Calculations on Cs2CaF4 (space group I4/mmm) with r2SCAN+rVV10 yield a net spin moment of 0.0 μB per atom.